Simulation summary

r²SCAN on r²SCAN+rVV10 geometries run on bare Ge(100), with buckled dimers (p(2×2)), surface Ge atom (bonded to H and 3 Ge; 0.4 Å below the adsorbate-free surface's top heavy atom) beside the adsorbed product of the step MeOH → OMe* + H* (MeOH dissociates at a bond to H), coverage 0.78 per nm² (remark: the product may have lower forms) finished: Q_Bader of Ge (ground state) = 0.28 e, net Bader charge of the core-ionized germanium atom, core-hole charge included = -0.01 e